DFT results

1. cubic CaNi₄Sn [No. 216]: r2SCAN meta-GGA computed band-gap energy (incl. SOC) 0.00 eV
2. orthorhombic TiAu₂Zn₂ [No. 63]: r2SCAN meta-GGA computed band-gap energy (incl. SOC) 0.00 eV